## AuHSe [No. 2]
r2SCAN+D3(BJ) results
remark: without LO-TO splitting
highest phonon wavenumber at q = 0 (without LO–TO splitting): 4276 cm^-1

## intermetallic Zr3Co2Ga3 [No. 189]
PET-OMat-S (machine-learned potential) results
remark: without LO-TO splitting
highest phonon wavenumber at q = 0 (without LO–TO splitting): 216 cm^-1

## intermetallic Mo6Pt7 [No. 166]
PET-OMat-S (machine-learned potential) results
remark: without LO-TO splitting
highest phonon wavenumber at q = 0 (without LO–TO splitting): 285 cm^-1

## barium calcium titanium oxide BaCaTi2O6 [No. 25], with the lattice vectors of BaSrTi2O6
MACE-MPA-0+D3(BJ) (machine-learned potential) results
remark: without LO-TO splitting
highest phonon wavenumber at q = 0 (without LO–TO splitting): 785 cm^-1